DFT results

Formula & Space group & Case & Functional & Remark & Result \\
\hline
(100)-oriented ordered Cd0.6Hg0.4Te surface & Imm2 & d_slab = 6.9 Å & DFT-HSE06 & - & average nearest-neighbour interatomic distance 2.788 Å; distance between the top and bottom atomic planes of the slab 5.024 Å; shortest interatomic distance 2.768 Å \\
Zr5Ti3Cd4Au4 & Pm & - & DFT (LDA) & doubtful: it includes the strain energy of another functional's geometry & E_f -0.27 eV atom⁻¹ \\
(010)-oriented Ca2 O4 Zr1 surface & Pbam & d_slab = 19.6 Å & DFT (LDA) & doubtful: it includes the strain energy of another functional's geometry & E_surf 1.25 J/m2 \\
Au2 Ca1 Mg1 & - & (10-10) thin film, thickness: approx. 9 Å, indexing: ordered cell & HSEsol & - & vacuum work function 3.22 eV \\